{"formula": "orthorhombic ordered Mg0.5Zn0.5O", "sg": "Pmc21, no. 26", "case": "Pt substituting for Zn, alloy with ordered site occupancies", "xc": "r²SCAN", "Pt–O nearest-neighbour bond length for charge -1 [Å]": 2.03, "platinum displacement from the lattice site in the -1 charge state [Å]": 0.72, "Pt–O nearest-neighbour bond length for charge -2 [Å]": 2.05, "platinum displacement from the lattice site in the -2 charge state [Å]": 0.91}
{"formula": "tausonite (STO)", "case": "Pt substituting for Ti", "xc": "DD-RSH-CAM", "remark": "this charge state isn't settled", "Pt–O nearest-neighbour bond length for charge +4 [Å]": 1.90, "platinum displacement from the lattice site in the +4 charge state [Å]": 0.02, "Pt–O nearest-neighbour bond length for charge +1 [Å]": 1.93, "platinum displacement from the lattice site in the +1 charge state [Å]": 0.00, "Pt–O nearest-neighbour bond length for charge 0 [Å]": 1.98, "platinum displacement from the lattice site in the 0 charge state [Å]": 0.00}
{"formula": "ordered inverse spinel zinc orthostannate", "sg": "P4122, no. 91", "case": "Pt substituting for Zn, site 4a, first coordination shell 6 × O, average site–O distance 2.13 Å", "xc": "DD-RSH-CAM", "remark": "this charge state isn't settled", "Pt–O nearest-neighbour bond length for charge +2 [Å]": 1.99, "platinum displacement from the lattice site in the +2 charge state [Å]": 0.12, "Pt–O nearest-neighbour bond length for charge +1 [Å]": 2.02, "platinum displacement from the lattice site in the +1 charge state [Å]": 0.11, "Pt–O nearest-neighbour bond length for charge 0 [Å]": 2.03, "platinum displacement from the lattice site in the 0 charge state [Å]": 0.12}